Calculations on cubic antiperovskite Ni₃InC (wavelength: 633, thickness: 10) with PBEsol, from the optical spectrum yield a plasma energy of the free electrons of 3.91 eV.

With r²SCAN, from the optical spectrum, we obtain for YCu [Pm3̄m] a plasma energy of the free electrons of 5.35 eV.

With r²SCAN, from the optical spectrum, we obtain for LiCuTi₂O₃ [P4/mmm] (wavelength: 633, thickness: 10) a plasma energy of the free electrons of 4.31 eV.

Calculations on BaPt [P6₃/mmc] with r²SCAN+rVV10, from the optical spectrum yield a plasma energy of the free electrons of 2.45 eV.

Calculations on Ba₂N₃ [P1̄] (wavelength: 633, thickness: 10) with r²SCAN, from the optical spectrum yield a plasma energy of the free electrons of 3.51 eV.

With r²SCAN, from the optical spectrum, we obtain for AcSbTe [I4/mmm] a plasma energy of the free electrons of 4.37 eV.

Calculations on Cs₃PtAu₂ [P6₃/mmc] (wavelength: 1064, thickness: 10) with PBEsol, from the optical spectrum yield a plasma energy of the free electrons of 3.28 eV.

With r²SCAN, from the optical spectrum, we obtain for Hg₃TaF₆ [P3̄1m] a plasma energy of the free electrons of 5.63 eV.

With r²SCAN, from the optical spectrum, we obtain for Li₂ZnGe₃ [P3m1] a plasma energy of the free electrons of 2.80 eV.

Calculations on YCd₃ [Pm3̄m] (wavelength: 633, thickness: 10) with PBE, from the optical spectrum yield a plasma energy of the free electrons of 5.89 eV.

Calculations on SrPtAs [P6̄m2] with r²SCAN, from the optical spectrum yield a plasma energy of the free electrons of 4.88 eV.

Calculations on NaSrSn₂P₂ [P4mm] with r²SCAN+rVV10, from the optical spectrum yield a plasma energy of the free electrons of 2.98 eV.

With r²SCAN, from the optical spectrum, we obtain for cubic perovskite BaOsO₃ a plasma energy of the free electrons of 3.02 eV.

Calculations on BaPd₂Al₂ [I4/mmm] (wavelength: 633, thickness: 10) with PBEsol, from the optical spectrum yield a plasma energy of the free electrons of 5.13 eV.

With r²SCAN, from the optical spectrum, we obtain for SrZnSbAs [P4/nmm] a plasma energy of the free electrons of 4.59 eV.

Calculations on Dy5S6 [C2/m] with r²SCAN, from the optical spectrum yield a plasma energy of the free electrons of 4.53 eV.

With PBEsol, from the optical spectrum, we obtain for Y₄PtAg₃ [Im3̄m] (wavelength: 633, thickness: 10) a plasma energy of the free electrons of 4.92 eV.

With r²SCAN+rVV10, from the optical spectrum, we obtain for CaBeAs₂ [P4/nmm] a plasma energy of the free electrons of 5.33 eV.

Calculations on NaTa₄O₆ [P4/mmm] with r²SCAN+rVV10, from the optical spectrum yield a plasma energy of the free electrons of 3.41 eV.

Calculations on Chevrel LiMo₆S₈ with r²SCAN, from the optical spectrum yield a plasma energy of the free electrons of 1.82 eV.

With PBEsol, from the optical spectrum, we obtain for CaMgPd₂ [Fm3̄m] (wavelength: 633, thickness: 10) a plasma energy of the free electrons of 6.43 eV.

Calculations on Mg₆IrAl₂ [P6̄2m] with r²SCAN, from the optical spectrum yield a plasma energy of the free electrons of 5.14 eV.

Calculations on Ga₄Al₆Sn [I4/mmm] with r²SCAN, from the optical spectrum yield a plasma energy of the free electrons of 9.76 eV.

Calculations on SrZn₂ [P6/mmm] (wavelength: 633, thickness: 10) with PBEsol, from the optical spectrum yield a plasma energy of the free electrons of 5.93 eV.